DFT results

| Formula | Symmetry | Case | Method | Remark | Result | measured |
|---|---|---|---|---|---|---|
| BaS | P63/mmc | - | HSE | - | calculated minimum direct band gap 3.160 eV | BaS (phase not stated): smallest direct gap = 3.94 eV (2 K, at X) |
| Cu2ZnO4 | I41/a, no. 88 | - | MACE-MPA-0 (machine-learned potential) | - | ΔHf -0.83 eV per atom | - |
| In3Al2BSb6 | P3m1, no. 156 | - | GGA-PBEsol | - | ΔHf 0.13 eV per atom | - |
| LuAl2Ga6 | P6/mmm | - | SevenNet-0 (machine-learned potential) | - | lowest zone-center optical phonon frequency (negative if imaginary) -36.90 cm⁻¹ | - |
| Ti2Nb2FeAl7 | Imm2, no. 44 | - | PET-OMat-S (machine-learned potential) | without LO-TO splitting | top zone-centre optical mode 359 cm⁻¹ | - |
| Cu2CoI4 | Fmm2, no. 42 | ε_biax = +1.5% in the (001) plane | GGA-PBEsol | - | volume 29.3 Å3/atom | - |
| manganese selenide (MnSe) | P-3m1, no. 164 | ε_biax = -2% in the (0001) plane | mTASK | - | net spin moment 0.00 Bohr magnetons per atom | - |
| Ti7Sb | I4/mmm, no. 139 | - | r²SCAN | - | ΔHf -0.18 eV per atom | - |